At the r2SCAN level, neutral V(Ga) in ordered In0.75Ga0.25P0.25Sb0.75 [No. 25] (32-atom host supercell, chemical potentials taken from the elemental phases) (remark: doubtful: it includes the strain energy of another functional's geometry) shows a defect formation enthalpy ΔHf of 2.4 eV.

At the rev-vdW-DF2 level, neutral Se(Te) (site 1 of 3) in ordered MoSe0.5Te1.5 [No. 164] (36-atom host supercell, chemical potentials taken from the elemental phases) shows a defect formation enthalpy ΔHf of -0.6 eV.